1. hexagonal Sc₂O₂S (scandium oxysulfide) (space group P6₃/mmc), V_S center: DD-RSH-CAM (remark: further charges may be stable) (2+/1+) thermodynamic transition level above the valence band edge 2.07 eV, (2+/1+) thermodynamic transition level below the conduction band edge 1.74 eV, (1+/0) thermodynamic transition level above the valence band edge 2.75 eV, donor ionization energy (1+/0) 1.06 eV
2. tetragonal Zr₂Ni₂In (space group P4/mbm), neutral V_Zr center, Zr-rich growth conditions: r²SCAN ΔE_f without atomic relaxation 3.87 eV, total magnetic moment change ΔM 0.0 μB
3. rhombohedral Ba₆Ga₅N (space group R3̄c), (101̄1) face, terminated by Ga over Ba, Ba (out of Ba₂Ga) and Ba: r²SCAN work function φ 2.24 eV
4. tetragonal SrIrGe₃ (space group I4mm), (001) face, terminated by half a plane of Sr over Ge: r²SCAN work function φ 2.62 eV